A (0001)-oriented slab of Ni$_3$Rh$_2$ (t$_{film}$ ≈ 10 Å, surface ∥ parent {111}_cubic, outermost Ni → Co) was studied in GGA-PBEsol, where its mean nearest-neighbour distance equals 2.532 angstrom, its separation of the outermost nuclei along the surface normal equals 8.299 angstrom and its minimum distance d$_{min}$ from a substitution site to any atom in the rest of the slab equals 2.519 angstrom.
Within r²SCAN, the (001) face of InCuAu (I4/mmm) (6.8 Å thin film) is found to have a mean nearest-neighbour distance of 2.728 angstrom, a vertical distance between the film's topmost and bottommost nuclei of 4.201 angstrom and a smallest interatomic separation of 2.685 angstrom.
Within r²SCAN, the (100) surface of Mg4LaIr2 (P42/mnm) (8.4 Å film) is found to have a mean nearest-neighbour distance of 2.662 angstrom, a vertical distance between the film's topmost and bottommost nuclei of 7.284 angstrom and a smallest interatomic separation of 2.557 angstrom.
Within r²SCAN, the (11-20) face of Al$_3$Cu$_2$Ag$_3$ (R3m) (5.7 Å thin film) is found to have a mean nearest-neighbour distance of 2.557 angstrom, a vertical distance between the film's topmost and bottommost nuclei of 4.239 angstrom and a smallest interatomic separation of 2.404 angstrom.
The (110) face of AlCoTaLi (F-43m) (12.5 Å thin film) was studied in r²SCAN, where its mean nearest-neighbour distance equals 2.488 angstrom, its vertical distance between the film's topmost and bottommost nuclei equals 13.15 angstrom and its smallest interatomic separation equals 2.373 angstrom.
A (11-20)-oriented slab of CuKTe (~11 Å thick, indexed on the ordered crystal's axes, outermost K replaced by Na) was studied in GGA-PBEsol, where its mean nearest-neighbour distance equals 2.713 angstrom, its separation of the outermost nuclei along the surface normal equals 9.120 angstrom and its minimum distance d$_{min}$ from a substitution site to any atom in the rest of the slab equals 3.169 angstrom.
The (001) surface of NbAu2 (I4/mmm) (18.1 Å film) was studied in r²SCAN, where its mean nearest-neighbour distance equals 2.862 angstrom, its vertical distance between the film's topmost and bottommost nuclei equals 16.27 angstrom and its smallest interatomic separation equals 2.850 angstrom.
The (100) face of Sc$_2$BaAs$_2$ (I4/mmm) (8.8 Å thin film) was studied in GGA-PBEsol, where its mean nearest-neighbour distance equals 2.781 angstrom, its vertical distance between the film's topmost and bottommost nuclei equals 6.823 angstrom and its smallest interatomic separation equals 2.596 angstrom.
Within HSE, the (001) face of MoCa$_2$N$_3$ (P-1) (11.8 Å thin film) is found to have a mean nearest-neighbour distance of 2.012 angstrom, a vertical distance between the film's topmost and bottommost nuclei of 10.86 angstrom and a smallest interatomic separation of 1.763 angstrom.
the Ge3SSeTe(010) surface (Cm, monoclinic) (5.9 Å thick) was studied in GGA-PBEsol, where its mean nearest-neighbour distance equals 2.485 angstrom, its vertical distance between the film's topmost and bottommost nuclei equals 4.129 angstrom and its smallest interatomic separation equals 2.223 angstrom.
Within r²SCAN, the (100) face of Mo$_4$W$_2$NbTa$_2$ (C2/m) (19.3 Å thin film) is found to have a mean nearest-neighbour distance of 2.703 angstrom, a vertical distance between the film's topmost and bottommost nuclei of 18.30 angstrom and a smallest interatomic separation of 2.543 angstrom.
Within GGA-PBEsol, the (010) face of Sn$_2$Au$_3$Pd$_2$ (C2/m) (8.7 Å thin film) is found to have a mean nearest-neighbour distance of 2.720 angstrom, a vertical distance between the film's topmost and bottommost nuclei of 6.861 angstrom and a smallest interatomic separation of 2.615 angstrom.
The (010) surface of Sc6SiTe5 (C2/m) (12.2 Å film) was studied in r²SCAN, where its mean nearest-neighbour distance equals 2.737 angstrom, its vertical distance between the film's topmost and bottommost nuclei equals 10.69 angstrom and its smallest interatomic separation equals 2.550 angstrom.
Within r²SCAN, the (100) face of AuPdPtTi (I-4m2) (3.9 Å thin film) is found to have a mean nearest-neighbour distance of 2.572 angstrom, a vertical distance between the film's topmost and bottommost nuclei of 2.881 angstrom and a smallest interatomic separation of 2.441 angstrom.
Within r²SCAN, the (100) face of Al$_2$Zn$_2$Mg (I4/mmm) (7.7 Å thin film) is found to have a mean nearest-neighbour distance of 2.551 angstrom, a vertical distance between the film's topmost and bottommost nuclei of 5.685 angstrom and a smallest interatomic separation of 2.393 angstrom.
Within GGA-PBEsol, the (110) surface of TiCo2Sn (P4/mmm) (8.7 Å film) is found to have a mean nearest-neighbour distance of 2.450 angstrom, a vertical distance between the film's topmost and bottommost nuclei of 7.160 angstrom and a smallest interatomic separation of 2.374 angstrom.